Relaxed structures from a DFT study of these cases:
- P on Si's site with added H near the interface of HfO2/SiO2 on Si(001)
- P on Si's site near the interface of HfO2/SiO2 on Si(001)

They can include metastable forms and reference structures, such as a clean host or a free molecule. Learned potentials proposed many of the starting structures, and made any amorphous part.

A periodic cell (H5Hf33O130PSi121), relaxed in r2SCAN:
290
Lattice="10.8885 0 0 0 10.8885 0 1.0762 -0.3654 37.9438" pbc="T T T"
O 2.868 2.731 0.129
O 8.331 8.114 0.182
Si 9.474 9.27 0.248
Si 4.047 3.857 0.272
Si 1.604 1.736 0.405
Si 2.017 7.05 0.361
Si 4.117 9.389 0.401
Si 7.213 6.973 0.482
Si 7.524 1.8 0.553
Si 9.197 3.581 0.588
Si 0.256 8.15 1.528
Si 2.841 0.053 1.598
Si 5.689 2.784 1.639
Si 8.499 0.023 1.7
Si 3.043 5.466 1.706
Si 5.647 8.199 1.729
Si 0.116 2.769 1.841
Si 8.323 5.387 1.781
Si 4.286 1.379 2.962
Si 9.8 6.796 2.984
Si 1.545 9.533 2.985
Si 7.049 9.576 3.034
Si 6.944 4.106 3.145
Si 1.576 4.161 3.058
Si 4.358 6.807 3.115
Si 9.799 1.298 3.18
Si 5.645 0.029 4.373
Si 2.945 2.741 4.364
Si 8.365 2.709 4.429
Si 0.23 5.493 4.429
Si 2.928 8.192 4.374
Si 8.418 8.168 4.356
Si 5.662 5.47 4.52
Si 0.273 10.84 4.48
Si 1.623 1.374 5.778
Si 6.997 1.366 5.772
Si 4.269 4.084 5.789
Si 9.75 4.093 5.766
Si 1.585 6.848 5.772
Si 7.073 6.838 5.795
Si 4.3 9.544 5.755
Si 9.751 9.5 5.782
Si 8.38 -0.001 7.103
Si 0.231 2.729 7.125
Si 5.653 2.733 7.129
Si 2.93 5.474 7.123
Si 5.678 8.193 7.132
Si 2.966 0.02 7.152
Si 8.408 5.45 7.155
Si 0.221 8.163 7.152
Si 4.331 1.382 8.517
Si 9.735 1.359 8.471
Si 1.585 4.115 8.482
Si 7.015 4.082 8.494
Si 4.31 6.809 8.488
Si 9.761 6.811 8.527
Si 1.583 9.531 8.493
Si 7.046 9.553 8.496
Si 11.073 -0.02 9.833
Si 8.363 2.701 9.848
Si 2.974 2.785 9.836
Si 5.71 0.03 9.864
Si 5.665 5.446 9.86
Si 11.121 5.446 9.869
Si 2.961 8.181 9.851
Si 8.387 8.184 9.869
Si 1.583 1.38 11.078
Si 9.712 4.08 11.174
Si 1.595 6.823 11.217
Si 7.011 6.823 11.213
Si 4.364 9.54 11.187
Si 7.043 1.356 11.295
Si 4.336 4.103 11.277
Si 9.72 9.537 11.274
Si 2.993 0.089 12.41
Si 11.081 2.664 12.431
Si 8.395 5.48 12.545
Si 2.976 5.514 12.604
Si 5.7 8.198 12.617
Si 11.121 8.171 12.592
Si 8.334 -0.053 12.712
Si 5.702 2.735 12.674
Si 1.548 4.042 13.722
Si 1.698 9.596 13.748
Si 9.795 1.332 13.916
Si 4.302 1.313 13.95
Si 7.077 4.16 13.991
Si 9.74 6.812 13.951
Si 4.285 6.927 14.02
Si 6.999 9.453 14.174
H 4.627 4.473 15.009
Si 2.641 2.517 15.078
Si 10.958 5.184 15.086
Si 0.569 0.188 15.151
Si 8.751 2.978 15.2
P 5.627 5.519 15.214
Si 3.293 8.764 15.257
Si 5.106 10.395 15.263
Si 8.125 7.716 15.447
O 1.582 1.385 15.613
O 6.954 6.607 15.614
O 9.878 4.075 15.703
H 0.862 5.814 16.167
O 3.048 3.319 16.432
O 8.182 2.191 16.516
O 11.172 10.256 16.544
H 5.392 -0.061 16.661
O 2.46 8.651 16.701
O 5.173 5.607 16.78
O 8.782 7.99 16.947
Si 1.239 9.368 17.53
O 6.471 3.607 17.803
Si 7.837 2.746 17.998
Si 2.595 3.393 17.978
O 10.027 5.902 17.991
O 1.067 3.977 18.1
Si 5.326 4.708 18.114
Si 9.724 7.483 18.178
O 11.144 8.266 18.189
O 9.207 3.475 18.513
O 2.696 1.918 18.612
O 3.838 4.254 18.614
Si 10.494 4.492 18.656
O 1.915 10.277 18.69
O 7.375 1.565 18.981
O 5.966 5.575 19.317
Si 2.051 0.77 19.535
O 8.965 7.727 19.625
O 11.446 1.31 19.902
O 6.647 10.103 19.983
O 10.712 4.751 20.227
Si 7.503 0.586 20.25
O 9.105 0.307 20.404
Si 6.38 5.194 20.834
O 2.908 0.569 20.886
Si 10.367 1.058 21.053
O 7.822 4.537 21.109
Si 9.183 7.998 21.214
Hf 5.99 8.82 21.31
O 5.273 4.161 21.45
O 6.37 6.673 21.526
O 10.361 8.96 21.553
O 7.064 1.231 21.656
O 3.245 5.766 21.665
Hf 9.712 4.481 21.839
O 10.017 2.436 21.909
O 4.141 8.242 21.886
O 7.848 8.589 22.048
O 9.312 6.597 22.084
O 1.541 7.706 22.144
O 2.839 3.15 22.172
Si 3.876 4.373 22.201
O 10.998 0.285 22.334
Si 3.005 7.195 22.37
O 5.381 10.29 22.577
Hf 3.135 1.04 22.794
Hf 0.674 9.24 23.111
O 11.285 4.832 23.152
Hf 7.573 6.653 23.339
O 2.563 9.963 23.29
Hf 6.566 0.862 23.542
O 4.891 1.97 23.588
O 1.571 1.818 23.728
O 6.46 5.022 23.822
O 3.825 4.611 23.857
Hf 10.418 1.545 23.961
O 8.394 1.994 24.011
O 8.85 4.879 23.959
O 3.335 7.217 24.045
O 5.87 7.629 24.049
Hf 4.426 9.202 24.125
Hf 1.831 3.834 24.177
Hf 10.419 6.045 24.739
O 11.452 7.837 24.652
O 10.621 10.606 24.733
O 8.721 7.468 24.794
O 6.206 10.158 24.894
Hf 7.492 3.619 25.015
Hf 5.029 5.934 24.987
O 3.702 0.346 25.052
O 10.987 3.081 25.259
O 1.368 5.489 25.473
O 6.569 1.681 25.551
Hf 4.531 2.209 25.723
O 2.703 3.016 25.899
O 5.575 4.021 25.931
Hf 2.145 7.326 26.007
O 3.704 8.782 26.027
O 6.69 6.278 26.326
O 3.748 6.034 26.508
O 8.589 9.779 26.526
O 9.778 6.004 26.613
Hf 6.803 -0.237 26.759
O 1.442 0.782 26.847
Hf 8.285 7.596 26.788
Hf 10.509 10.427 26.788
O 7.984 3.765 26.908
O 1.267 9.126 26.865
Hf 3.007 10.481 26.901
O 9.912 1.46 27.032
Hf 0.926 2.722 27.158
O 4.678 0.893 27.35
O 6.482 8.822 27.557
Hf 6.498 4.923 27.895
O 9.96 7.954 28.023
O 1.933 6.912 28.069
O 7.254 1.139 28.193
O 10.377 3.92 28.203
O 2.23 3.799 28.318
Hf 8.864 2.501 28.377
O 4.894 3.672 28.454
Hf 3.366 5.48 28.492
O 8.011 6.179 28.552
Hf 9.943 5.861 28.752
O 5.212 6.395 28.848
O 2.761 9.727 28.862
O 10.61 10.342 28.872
Hf 0.823 8.519 28.974
Hf 5.586 1.885 29.205
O 0.915 1.875 29.346
O 7.289 3.477 29.404
Hf 5.754 8.335 29.389
O 5.396 10.491 29.659
O 3.716 1.513 29.896
O 11.059 6.944 30.112
Hf 2.347 2.978 30.199
O 9.268 1.887 30.271
O 2.894 5.12 30.379
O 7.37 8.212 30.367
Hf 3.591 10.368 30.518
Hf 10.89 0.497 30.583
O 9.529 4.671 30.74
O 4.391 8.477 30.887
O 0.916 9.368 30.882
O 5.843 2.505 31.237
Hf 7.919 3.25 31.394
O 1.934 0.864 31.604
O 1.047 3.694 31.653
Si 7.702 8.411 31.936
Si 10.569 4.51 31.958
O 3.496 3.388 32.067
O 7.063 4.933 32.073
Hf 11.157 7.874 32.135
O 9.164 7.85 32.197
O 9.872 0.097 32.273
O 2.386 7.217 32.256
O 7.452 9.958 32.31
Si 4.823 2.602 32.511
Hf 2.506 5.19 32.458
O 7.801 1.713 32.627
O 11.227 5.821 32.62
O 3.198 9.842 32.696
O 6.493 7.596 32.755
Si 8.4 0.252 32.919
O 4.249 1.12 32.882
O 4.716 5.949 32.942
Si 2.735 0.48 32.991
Hf 4.047 7.958 32.956
O 9.752 3.598 33.062
Si 6.366 5.943 33.091
O 5.435 3.317 33.843
O 11.189 8.724 33.925
O 1.915 0.782 34.313
O 2.429 5.204 34.42
O 8.256 0.07 34.542
O 7.178 5.84 34.504
Si 9.974 3.443 34.723
O 3.406 7.623 34.813
O 11.5 2.887 35.064
O 9.25 7.471 35.236
O 3.48 2.544 35.324
O 8.779 2.516 35.253
O 9.631 4.918 35.276
Si 1.948 1.961 35.438
Si 5.107 2.8 35.371
Si 2.433 6.458 35.438
Si 10.747 8.142 35.356
O 6.191 1.571 35.519
Si 8.478 6.064 35.467
Si 7.805 1.245 35.555
O 11.814 6.984 35.727
O 5.439 3.81 36.61
O 10.804 9.229 36.594
O 1.86 1.273 36.904
O 2.866 5.891 36.901
O 7.86 5.998 36.968
O 8.156 0.783 37.054
H 5.842 9.594 37.134
H 10.76 3.64 37.204
O 4.112 7.886 37.868

A periodic cell (H5Hf33O130PSi121), relaxed in r2SCAN:
290
Lattice="10.8885 0 0 0 10.8885 0 1.0762 -0.3654 37.9438" pbc="T T T"
O 2.853 2.711 0.13
O 8.315 8.095 0.186
Si 4.031 3.837 0.28
Si 9.459 9.25 0.257
Si 1.588 1.717 0.407
Si 2 7.028 0.366
Si 4.1 9.367 0.412
Si 7.197 6.954 0.488
Si 7.509 1.78 0.557
Si 9.179 3.559 0.597
Si 0.239 8.126 1.534
Si 2.82 0.031 1.604
Si 5.671 2.758 1.643
Si 8.479 0 1.706
Si 3.024 5.442 1.713
Si 5.629 8.174 1.738
Si 0.098 2.744 1.847
Si 8.302 5.365 1.789
Si 4.267 1.356 2.967
Si 9.78 6.772 2.991
Si 1.525 9.508 2.993
Si 7.03 9.552 3.042
Si 1.557 4.136 3.065
Si 4.339 6.781 3.124
Si 9.779 1.272 3.188
Si 6.922 4.08 3.151
Si 5.623 0.004 4.378
Si 2.925 2.714 4.371
Si 8.343 2.683 4.436
Si 0.208 5.466 4.436
Si 8.399 8.143 4.365
Si 2.906 8.165 4.383
Si 5.64 5.44 4.532
Si 0.251 10.811 4.49
Si 1.603 1.347 5.785
Si 6.975 1.338 5.779
Si 4.243 4.054 5.802
Si 9.727 4.066 5.772
Si 1.561 6.819 5.782
Si 7.056 6.808 5.802
Si 4.281 9.518 5.759
Si 9.729 9.472 5.795
Si 8.352 -0.031 7.113
Si 0.208 2.701 7.128
Si 5.632 2.705 7.138
Si 2.897 5.441 7.138
Si 5.655 8.162 7.131
Si 2.946 -0.01 7.159
Si 8.391 5.424 7.168
Si 11.085 8.129 7.167
Si 9.71 1.336 8.471
Si 4.31 1.35 8.524
Si 1.543 4.088 8.502
Si 6.993 4.057 8.501
Si 4.288 6.779 8.487
Si 1.563 9.499 8.501
Si 7.024 9.508 8.503
Si 9.744 6.777 8.554
Si 11.044 -0.051 9.827
Si 2.942 2.753 9.835
Si 5.69 -0.014 9.864
Si 8.352 2.687 9.851
Si 5.647 5.431 9.864
Si 11.079 5.402 9.92
Si 2.941 8.141 9.857
Si 8.354 8.138 9.891
Si 1.546 1.35 11.072
Si 9.629 4.075 11.244
Si 1.586 6.788 11.243
Si 4.339 9.5 11.193
Si 7.035 1.324 11.265
Si 4.317 4.075 11.258
Si 7.004 6.759 11.254
Si 9.705 9.499 11.272
Si 2.939 0.035 12.396
Si 11.045 2.638 12.423
Si 5.652 2.665 12.608
Si 2.975 5.468 12.63
Si 11.092 8.129 12.6
Si 5.693 8.161 12.624
Si 8.335 -0.062 12.696
Si 8.206 5.34 12.688
Si 1.508 4.011 13.721
Si 1.661 9.557 13.758
Si 4.251 1.272 13.89
Si 9.797 1.298 13.927
Si 9.683 6.747 13.896
Si 4.253 6.935 14.063
Si 6.99 9.473 14.159
Si 6.751 3.822 14.362
Si 2.62 2.484 15.053
Si 10.907 5.158 15.072
Si 0.563 0.159 15.167
Si 5.087 10.404 15.242
Si 8.739 2.891 15.254
P 5.829 5.782 15.309
Si 3.277 8.777 15.263
H 5.825 3.124 15.381
Si 8.242 7.825 15.428
O 1.575 1.359 15.63
O 9.824 4.059 15.694
O 7.003 6.74 15.748
H 0.813 5.794 16.147
O 3.058 3.322 16.381
H 5.366 -0.03 16.635
O 8.303 2.097 16.626
O 11.179 10.235 16.572
O 5.103 5.519 16.7
O 2.485 8.657 16.726
O 8.865 8.035 16.943
Si 1.263 9.368 17.557
O 6.624 3.704 17.801
Si 2.633 3.378 17.937
O 10.044 5.905 18.004
Si 7.923 2.753 18.052
O 1.128 4.008 18.108
Si 5.38 4.687 18.093
Si 9.768 7.491 18.194
O 11.194 8.252 18.231
O 2.713 1.902 18.568
O 9.298 3.464 18.575
O 3.91 4.192 18.573
Si 10.558 4.513 18.681
O 1.932 10.278 18.717
O 7.35 1.646 19.061
O 5.949 5.625 19.28
Si 2.077 0.785 19.534
O 8.978 7.744 19.62
O 0.592 1.342 19.907
O 6.659 10.134 19.988
O 10.778 4.801 20.246
Si 7.524 0.606 20.274
O 9.132 0.335 20.366
Si 6.39 5.24 20.799
O 2.944 0.602 20.881
Si 10.383 1.086 21.04
O 7.836 4.584 21.06
Si 9.192 8.023 21.21
Hf 5.995 8.857 21.321
O 5.288 4.203 21.424
O 6.38 6.711 21.5
O 10.37 8.985 21.545
O 7.12 1.217 21.703
O 3.252 5.793 21.655
Hf 9.722 4.509 21.824
O 10.018 2.462 21.894
O 4.145 8.27 21.875
O 7.859 8.616 22.046
O 9.321 6.623 22.081
O 1.547 7.731 22.14
O 2.867 3.171 22.164
Si 3.894 4.403 22.189
O 10.999 0.309 22.326
Si 3.011 7.221 22.362
O 5.372 10.326 22.589
Hf 3.162 1.064 22.793
O 11.291 4.845 23.146
Hf 0.68 9.265 23.107
Hf 7.579 6.677 23.33
O 2.568 9.989 23.287
Hf 6.579 0.873 23.574
O 4.911 1.997 23.602
O 1.584 1.84 23.711
O 3.837 4.642 23.844
O 6.468 5.047 23.81
O 8.857 4.898 23.944
Hf 10.428 1.569 23.951
O 8.406 2.019 24.026
O 3.34 7.244 24.039
O 5.874 7.652 24.034
Hf 4.425 9.226 24.13
Hf 1.846 3.854 24.168
O 11.456 7.858 24.647
Hf 10.425 6.062 24.731
O 10.629 10.631 24.728
O 8.724 7.483 24.789
O 6.216 10.165 24.906
Hf 7.501 3.643 25.011
Hf 5.037 5.957 24.98
O 3.716 0.362 25.055
O 11.001 3.098 25.253
O 1.376 5.508 25.462
O 6.581 1.694 25.569
Hf 4.542 2.226 25.737
O 2.714 3.034 25.89
O 5.584 4.041 25.918
Hf 2.149 7.342 26.003
O 3.71 8.796 26.031
O 6.697 6.292 26.319
O 3.754 6.05 26.501
O 8.598 9.793 26.528
O 9.786 6.018 26.606
Hf 6.81 -0.229 26.774
O 1.453 0.799 26.842
Hf 8.292 7.608 26.786
Hf 10.517 10.447 26.783
O 7.992 3.78 26.905
O 1.271 9.14 26.864
Hf 3.013 10.494 26.907
O 9.921 1.478 27.032
Hf 0.931 2.737 27.151
O 4.688 0.897 27.356
O 6.494 8.825 27.561
Hf 6.503 4.932 27.888
O 9.963 7.96 28.025
O 1.937 6.923 28.065
O 7.266 1.147 28.202
O 10.386 3.934 28.2
O 2.238 3.805 28.312
Hf 8.871 2.516 28.379
O 4.902 3.669 28.431
Hf 3.366 5.49 28.485
O 8.014 6.189 28.546
Hf 9.947 5.872 28.752
O 5.214 6.397 28.843
O 2.762 9.739 28.865
O 10.614 10.353 28.867
Hf 0.824 8.53 28.975
Hf 5.594 1.895 29.207
O 0.918 1.884 29.342
O 7.291 3.488 29.403
Hf 5.757 8.336 29.391
O 5.404 10.493 29.657
O 3.723 1.521 29.894
O 11.065 6.95 30.11
Hf 2.35 2.984 30.196
O 9.274 1.899 30.271
O 2.902 5.124 30.373
O 7.369 8.204 30.371
Hf 3.601 10.375 30.52
Hf 10.893 0.505 30.581
O 9.528 4.681 30.738
O 4.394 8.481 30.887
O 0.908 9.375 30.882
O 5.843 2.516 31.237
Hf 7.921 3.259 31.395
O 1.935 0.87 31.599
O 1.047 3.703 31.646
Si 7.701 8.412 31.939
Si 10.568 4.516 31.956
O 3.494 3.392 32.066
O 7.063 4.94 32.074
Hf 11.155 7.88 32.139
O 9.163 7.852 32.199
O 9.872 0.102 32.269
O 2.385 7.224 32.255
O 7.452 9.962 32.301
Si 4.821 2.608 32.511
Hf 2.506 5.196 32.455
O 7.799 1.716 32.621
O 11.227 5.826 32.62
O 3.197 9.846 32.694
O 6.492 7.601 32.761
Si 8.399 0.255 32.914
O 4.248 1.123 32.875
O 4.714 5.954 32.939
Si 2.733 0.484 32.988
Hf 4.044 7.962 32.96
O 9.751 3.6 33.059
Si 6.363 5.947 33.093
O 5.429 3.319 33.847
O 11.182 8.724 33.931
O 1.91 0.781 34.308
O 2.428 5.201 34.414
O 8.252 0.068 34.536
O 7.171 5.838 34.506
Si 9.97 3.44 34.722
O 3.402 7.618 34.814
O 11.496 2.885 35.063
O 8.774 2.511 35.247
O 9.242 7.465 35.238
O 3.474 2.537 35.323
O 9.625 4.914 35.276
Si 1.942 1.956 35.439
Si 5.101 2.794 35.374
Si 2.429 6.451 35.438
Si 10.74 8.135 35.361
O 6.187 1.566 35.514
Si 8.47 6.058 35.471
Si 7.801 1.24 35.552
O 11.809 6.976 35.723
O 5.428 3.796 36.619
O 10.794 9.214 36.605
O 1.849 1.262 36.9
O 2.855 5.877 36.899
O 8.15 0.774 37.049
O 7.85 5.984 36.97
H 5.828 9.574 37.146
H 10.739 3.616 37.211
O 4.096 7.865 37.876

A periodic cell (H5Hf33O130PSi121, charge +1, net moment 1 μB), relaxed in r2SCAN:
290
Lattice="10.8885 0 0 0 10.8885 0 1.0762 -0.3654 37.9438" pbc="T T T"
O 2.844 2.738 0.143
O 8.305 8.122 0.196
Si 9.453 9.273 0.247
Si 4.026 3.861 0.271
Si 1.58 1.741 0.401
Si 1.992 7.051 0.356
Si 4.089 9.396 0.396
Si 7.503 1.804 0.548
Si 7.19 6.975 0.479
Si 9.171 3.587 0.586
Si 0.231 8.15 1.526
Si 2.814 0.058 1.597
Si 5.666 2.785 1.637
Si 8.474 0.027 1.698
Si 3.017 5.469 1.704
Si 5.619 8.203 1.721
Si 0.088 2.772 1.837
Si 8.296 5.389 1.783
Si 4.259 1.383 2.959
Si 9.772 6.8 2.982
Si 1.516 9.537 2.981
Si 7.02 9.58 3.027
Si 6.913 4.108 3.145
Si 1.547 4.165 3.053
Si 4.325 6.816 3.109
Si 9.77 1.303 3.178
Si 5.615 0.032 4.368
Si 2.913 2.744 4.358
Si 8.335 2.71 4.428
Si 0.2 5.494 4.426
Si 2.896 8.197 4.373
Si 8.388 8.172 4.351
Si 5.625 5.478 4.511
Si 0.242 10.843 4.475
Si 1.589 1.379 5.772
Si 6.966 1.366 5.77
Si 4.232 4.093 5.781
Si 9.718 4.096 5.763
Si 7.036 6.844 5.785
Si 1.55 6.852 5.77
Si 9.717 9.506 5.778
Si 4.269 9.55 5.752
Si 2.932 0.027 7.147
Si 8.347 0 7.106
Si 5.618 2.743 7.114
Si 11.086 2.73 7.122
Si 2.892 5.477 7.122
Si 8.363 5.451 7.141
Si 5.646 8.199 7.127
Si 11.069 8.165 7.149
Si 4.294 1.403 8.501
Si 9.701 1.363 8.473
Si 1.541 4.121 8.482
Si 6.981 4.079 8.489
Si 4.279 6.813 8.479
Si 9.7 6.816 8.512
Si 1.547 9.534 8.483
Si 7.011 9.555 8.501
Si 11.038 -0.022 9.829
Si 5.676 0.058 9.843
Si 2.939 2.794 9.833
Si 11.046 5.446 9.849
Si 2.933 8.186 9.835
Si 8.323 2.702 9.854
Si 5.634 5.447 9.851
Si 8.34 8.175 9.883
Si 1.549 1.383 11.065
Si 9.661 4.08 11.193
Si 1.529 6.827 11.16
Si 6.955 6.808 11.237
Si 4.333 9.57 11.152
Si 7.011 1.355 11.307
Si 4.307 4.12 11.274
Si 9.681 9.534 11.271
Si 2.958 0.093 12.395
Si 11.041 2.647 12.422
Si 2.87 5.503 12.543
Si 8.343 5.48 12.593
Si 5.631 8.216 12.591
Si 11.106 8.179 12.572
Si 8.297 -0.072 12.724
Si 5.643 2.724 12.681
Si 1.514 4.014 13.71
Si 1.656 9.622 13.742
Si 3.9 7.2 13.803
Si 9.809 1.272 13.911
Si 9.774 6.798 13.947
Si 4.269 1.29 13.95
Si 7.173 3.962 14.024
Si 6.96 9.42 14.186
H 5.233 6.206 14.54
Si 2.615 2.499 15.072
Si 10.969 5.161 15.103
Si 0.554 0.172 15.175
Si 8.849 2.869 15.243
Si 3.223 8.858 15.281
Si 5.09 10.398 15.281
P 6.185 5.508 15.399
Si 8.298 7.818 15.477
O 1.556 1.383 15.631
O 9.893 4.05 15.721
O 7.217 6.572 15.861
H 0.877 5.806 16.169
O 3.054 3.337 16.391
O 8.27 2.106 16.559
O 5.251 5.315 16.638
O 11.17 10.239 16.57
H 5.369 -0.047 16.676
O 2.454 8.652 16.73
O 8.904 8.094 16.972
Si 1.252 9.384 17.577
O 6.535 3.503 17.831
Si 2.605 3.395 17.949
Si 7.922 2.673 18.041
O 10.038 5.917 17.994
O 1.095 4.009 18.085
Si 5.389 4.587 18.132
Si 9.779 7.502 18.234
O 11.203 8.266 18.266
O 9.262 3.466 18.516
O 2.71 1.925 18.581
O 3.874 4.237 18.569
Si 10.525 4.509 18.675
O 1.947 10.305 18.7
O 7.451 1.502 19.01
O 6.022 5.541 19.257
Si 2.083 0.797 19.55
O 8.984 7.737 19.644
O 0.588 1.333 19.907
O 6.688 10.062 20.001
O 10.746 4.768 20.236
Si 7.559 0.528 20.289
O 9.164 0.266 20.423
Si 6.417 5.194 20.811
O 2.956 0.596 20.881
Si 10.408 1.054 21.067
O 7.851 4.522 21.073
Si 9.199 8.003 21.242
O 5.286 4.176 21.407
Hf 6 8.814 21.353
O 6.406 6.674 21.483
O 10.378 8.963 21.575
O 7.117 1.189 21.68
O 3.254 5.765 21.657
O 4.142 8.234 21.835
O 10.036 2.432 21.909
Hf 9.733 4.476 21.855
O 9.326 6.588 22.081
O 1.55 7.702 22.15
O 7.87 8.584 22.08
O 2.873 3.145 22.164
Si 3.898 4.377 22.19
O 11.055 0.291 22.34
Si 3.018 7.197 22.361
O 5.373 10.303 22.595
Hf 3.171 1.043 22.807
Hf 0.699 9.24 23.128
O 11.308 4.826 23.151
Hf 7.595 6.659 23.346
O 2.59 9.961 23.29
Hf 6.588 0.853 23.569
O 4.92 1.976 23.599
O 1.603 1.823 23.736
O 3.85 4.617 23.844
O 6.48 5.027 23.805
O 8.872 4.874 23.949
Hf 10.446 1.547 23.974
O 8.419 1.992 24.019
O 3.358 7.228 24.036
O 5.883 7.64 24.01
Hf 4.432 9.215 24.149
Hf 1.86 3.837 24.183
Hf 10.44 6.039 24.748
O 11.471 7.834 24.662
O 10.642 10.606 24.735
O 8.742 7.462 24.794
O 6.226 10.151 24.907
Hf 7.508 3.619 25.012
Hf 5.047 5.939 24.977
O 3.724 0.345 25.057
O 11.01 3.085 25.26
O 1.391 5.488 25.473
O 6.591 1.678 25.564
Hf 4.552 2.211 25.741
O 2.727 3.02 25.902
O 5.594 4.025 25.913
Hf 2.163 7.325 26.016
O 3.722 8.781 26.042
O 6.706 6.283 26.309
O 3.77 6.033 26.502
O 8.606 9.778 26.529
O 9.798 6.001 26.616
Hf 6.821 -0.243 26.778
O 1.459 0.785 26.846
Hf 8.303 7.597 26.794
Hf 10.524 10.429 26.795
O 8.001 3.767 26.902
O 1.283 9.127 26.871
Hf 3.019 10.482 26.916
O 9.926 1.463 27.03
Hf 0.94 2.723 27.166
O 4.696 0.888 27.357
O 6.503 8.813 27.563
Hf 6.512 4.923 27.885
O 9.975 7.951 28.026
O 1.953 6.912 28.071
O 7.271 1.137 28.202
O 10.391 3.921 28.206
O 2.245 3.794 28.321
Hf 8.878 2.502 28.38
O 4.911 3.662 28.427
Hf 3.381 5.475 28.491
O 8.021 6.182 28.543
Hf 9.954 5.859 28.76
O 5.227 6.387 28.844
O 2.768 9.731 28.871
O 10.62 10.341 28.873
Hf 0.835 8.518 28.981
Hf 5.6 1.887 29.207
O 0.924 1.872 29.343
O 7.298 3.48 29.4
Hf 5.765 8.327 29.393
O 5.411 10.486 29.657
O 3.73 1.514 29.897
O 11.073 6.941 30.115
Hf 2.353 2.973 30.204
O 9.279 1.892 30.274
O 2.913 5.115 30.378
O 7.379 8.201 30.373
Hf 3.611 10.37 30.523
Hf 10.897 0.497 30.587
O 9.532 4.679 30.738
O 4.401 8.475 30.889
O 0.913 9.369 30.886
O 5.846 2.515 31.236
Hf 7.924 3.254 31.394
O 1.94 0.868 31.601
O 1.049 3.7 31.648
Si 7.706 8.408 31.942
Si 10.571 4.515 31.956
O 3.493 3.384 32.073
O 7.066 4.936 32.074
Hf 11.158 7.875 32.14
O 9.167 7.847 32.206
O 9.875 0.099 32.275
O 2.389 7.22 32.256
O 7.456 9.957 32.307
Si 4.825 2.605 32.511
Hf 2.51 5.193 32.456
O 7.801 1.714 32.625
O 11.229 5.823 32.624
O 3.203 9.844 32.696
O 6.493 7.596 32.76
Si 8.401 0.253 32.916
O 4.255 1.12 32.881
O 4.715 5.949 32.942
Si 2.74 0.482 32.99
Hf 4.049 7.959 32.958
O 9.75 3.601 33.058
Si 6.365 5.943 33.09
O 5.433 3.321 33.845
O 11.188 8.727 33.931
O 1.916 0.784 34.31
O 2.425 5.203 34.419
O 8.252 0.071 34.541
O 7.172 5.838 34.506
Si 9.969 3.445 34.718
O 3.403 7.622 34.816
O 11.494 2.89 35.064
O 9.244 7.471 35.242
O 3.474 2.544 35.329
O 8.774 2.518 35.253
O 9.627 4.919 35.277
Si 1.942 1.964 35.432
Si 5.101 2.802 35.369
Si 2.428 6.458 35.434
Si 10.742 8.142 35.357
Si 7.798 1.248 35.548
O 6.185 1.575 35.521
Si 8.473 6.063 35.464
O 11.81 6.987 35.734
O 5.425 3.809 36.615
O 10.79 9.229 36.599
O 1.845 1.276 36.901
O 2.855 5.887 36.9
O 7.852 5.995 36.968
O 8.143 0.786 37.051
H 5.814 9.604 37.131
H 10.74 3.652 37.206
O 4.082 7.895 37.874
